Calculated properties

Within PBE, ordered SnGe₁.₅Si₀.₅N₄ in Pm (+2% (001) biaxial strain) is found to have a volume of 14 Å³/atom.

Al₆As₂PSb₃ in Cm (shear strain of +1.5% between the [100] and [010] directions) was studied in PBEsol, where its hole mass (harmonic mean over directions) equals 0.209 m_e, its energy relative to the unstrained cell equals 0.657 meV/atom and its shear stress equals 0.548 GPa.

Within CHGNet 0.3.0+D3(BJ) (machine-learned potential), InGaP2 in R3m (+1% biaxial strain in the (0001) plane) is found to have a volume of 22 Å³/atom.

Within PBEsol, Pt₂Sn₃ in P6₃/mmc is found to have a lattice constant a of 4.355 Å, a lattice constant c of 13.00 Å, a density of 11.61 g/cm³ and a mean distance to the nearest neighbour of 2.722 Å. As measured, it has a = 4.334, c = 12.96 Å (hexagonal, X-ray diffraction).

Ge₅HfN₈ in I4̄ was studied in SevenNet-l3i5+D3(BJ) (machine-learned potential), where its volume equals 12 Å³/atom.

AlCoCu₂ in R3m was studied in EAM (force field), where its lowest optical phonon at the zone centre (negative if imaginary) equals 60.39 cm⁻¹.

Fe₅Mo₃ in Im3̄m (+1.2% (111) biaxial strain) was studied in PBE, where its density of states within about 0.2 eV of the Fermi level equals 1.097 states/eV per atom, its spin polarisation near the Fermi level equals 44.69 %, its largest spin moment on one atom equals 2.503 μB, its energy relative to the unstrained cell equals 4.020 meV/atom and its mean in-plane stress, positive in tension equals 4.140 GPa.

Within PBE+D3(BJ), BrCa₂ClH₂ in P4mm (-1% (001) biaxial strain) is found to have a strain normal to the (001) plane of 1.898 %.

Within PBEsol, Mg3Al2O6 in R3m (-0.8% biaxial strain in the (0001) plane) is found to have a mean electron mass of 0.35 m_e.

Within LDA, GeSb2S4 in I-4m2 is found to have a volume of 22 Å³/atom.

Within PBEsol, Fe2OS in R-3m (remark: not the ground state) is found to have a density of states within about 0.2 eV of the Fermi level of 1.079 states/eV per atom, a mean Fermi velocity of 2.230 10⁵ m/s, a spin polarisation near the Fermi level of -43.38 % and a largest spin moment on one atom of 2.945 μB.

Within RPBE, GaHgTe₂ in R3̄m (remark: doubtful: it includes the strain energy of another functional's geometry) is found to have an energy of formation of -0.2 eV/atom.

AlB₇N₈ in Cm was studied in HSE06@PBE, where its calculated smallest direct gap equals 3.530 eV.

CaSnSe2 in R-3m was studied in PBE, where its mean electron mass equals 0.20 m_e.

Within PBEsol, IrCuGe2 in Pnnm is found to have a lattice constant a of 5.058 Å, a lattice constant b of 6.564 Å, a lattice constant c of 3.756 Å, a density of 10.68 g/cm³ and a mean distance to the nearest neighbour of 2.503 Å.